With transition-state theory on PBEsol with r²SCAN+rVV10's prefactor, we obtain for a Ti adatom on W(110) (remark: the same calculation in r2SCAN+rVV10 missed its lab check on barriers) an adatom hop rate per path along the easy diffusion direction at 25 °C of 24000 s⁻¹, an adatom hop rate per path along the easy diffusion direction at 100 °C of 1e+06 s⁻¹, an adatom hop rate per path along the easy diffusion direction at 250 °C of 7.4e+07 s⁻¹ and an adatom hop rate per path along the easy diffusion direction at 400 °C of 7.9e+08 s⁻¹. Calculations on a Mo atom (bonded to O and 4 Cl, and to O of the surface) of intact adsorbed MoOCl4 on hydroxylated (-111) face of monoclinic-phase HfO2 bearing 2.3 terminal and 2.3 bridging OH groups per square nanometer (coverage = 0.76/nm2) with PBEsol ΔSCF on r²SCAN+rVV10 geometries (remark: its lab check passed, but had no case like this; partly dissociated, with a bond stretched by over 18%; its calibration, in a metal, may not carry over; a bond of the surface opens; less sure, as electrons probably drifted into a level that the hole pulls down; functionals disagree widely; less sure for a transition metal in a compound) yield a Mo 3d5/2 BE (vs. E_vac of the adsorbate-free surface, one-point calibration to experiment) of 237.19 eV. With r²SCAN ΔSCF on r²SCAN+rVV10 geometries, we obtain for a surface O atom (bonded to H and 2 Al, and to Zn of the adsorbate; donating 2 H bonds to O; level with the adsorbate-free surface's top heavy atom) beside intact adsorbed ZnMe2 on hydroxyl-covered (0001) face of alpha-Al2O3 bearing 15.3 bridged OH groups per square nanometre (coverage = 0.73/nm2) (remark: its lab check passed, but had no case like this) an O 1s BE (vs. E_vac of the adsorbate-free surface, one-point calibration to experiment) of 535.81 eV, an O 1s binding energy shift relative to the substrate peak of 1.57 eV, a ΔBE_initial(O 1s) vs. substrate peak of 1.14 eV and a final-state relaxation term in BE(O 1s) − BE(substrate O 1s) of 0.43 eV. Calculations on Si on Ge's site in diamond-cubic Ge [Fd-3m] (at the measured lattice, charge 0, Td symmetry, local vibrational mode: the only one, 3-fold degenerate) with DFT (r2SCAN) yield an isotopic shift Δν in the harmonic approximation (³⁰Si relative to ²⁸Si at the Si atom of the defect) of -10.2 1/cm. Calculations on gaseous Ir(MeCp)(C4H6) (name: (butadiene)(methylcyclopentadienyl)iridium) with binary-encounter-Bethe (BEB) theory on Hartree-Fock orbitals with an ωB97M-V threshold (remark: not checked against measurements; Hartree-Fock's electronic state may differ from DFT's) yield a total electron ionization cross section at 8 eV of 0.217 Å², a total electron ionization cross section at 10 eV of 1.03 Å², a total electron ionization cross section at 12 eV of 2.58 Å², a total electron ionization cross section at 15 eV of 5.50 Å², a total electron ionization cross section at 20 eV of 11.4 Å² and a total electron ionization cross section at 30 eV of 20.3 Å². With HSE06-D3(BJ)//r²SCAN+rVV10, we obtain for the reaction SiMe3(NMe2) → SiMe3* + NMe2* (dissociative adsorption) on AlN(10-10) surface without adsorbates (in-plane supercell area 0.93 nm²) (remark: r2SCAN+rVV10 missed its lab check on barriers) a ΔE‡ (from the adsorbed state) of 0.28 eV, an ETS relative to separated reactants of -1.84 eV and a reverse reaction barrier of 1.15 eV. With HSE06 on r²SCAN geometries, we obtain for an In atom (bonded to 6 O; 2.73 Å from the defect) at interstitial H (charge +1; as a hydroxyl; nearest metals In at 2.7 Å, In at 2.7 Å, In at 2.7 Å, Ga at 3.0 Å and In at 3.3 Å) in amorphous In-Ga oxide (In:Ga = 1:1) (remark: such values missed their lab check, which had only other elements; a learned potential made the glass) a ¹¹⁵In quadrupole coupling C_Q (eQV_zz/h) of 153 MHz. Calculations on rock-salt Ga0.75Sc0.25N doped with 4.17 at.% In (cation basis) (relaxed lattice parameters and positions (zero stress), one Ga34Sc12In2N48 SQS, no configurational averaging) with HSE06 on r²SCAN+rVV10 geometries (remark: the same calculation in r2SCAN+rVV10 missed its lab check) yield a ΔE relative to wurtzite of 533.9 meV per formula unit. With ωB97M-V//ωB97X-D3(BJ), we obtain for the gas-phase dissociative ionization e⁻ + SiFCl2Br → SiCl2Br⁺ + F + 2 e⁻ (remark: not checked against measurements) a thermodynamic threshold energy at 0 K of 14.24 eV. With DFT (r2SCAN), we obtain for Pca2₁ HfO2 with 3.12% Be on cation sites, compensated by vacancies on 1.56% of O sites ((111) film, biaxial strain ε = 0%, one quasi-random cation arrangement in a Hf31BeO63 cell) (remark: not checked against measurements) a lattice parameter a of 5.254 Å, a lattice parameter b of 5.042 Å and a c-axis length of 5.041 Å. With HISS, we obtain for regular O atom near the a-Al2O3/a-In3GaZn2O8 interface (3.2 Å into the amorphous Al2O3 from interface 2, total charge +1, reaction: O-H → H on another O, sought towards the channel's middle) (remark: one path at one site in one model; the bonds that change differ from those named; not checked against measurements) a forward reaction barrier of 1.13 eV. With hybrid DFT (HSE06), we obtain for wz-AlN with a cation-site B concentration of 12.5% (relaxed lattice parameters and positions (zero stress), one Al42B6N48 SQS, no configurational averaging) (remark: not checked against measurements) a lattice parameter a of 3.039 Å and a c-axis length of 4.870 Å.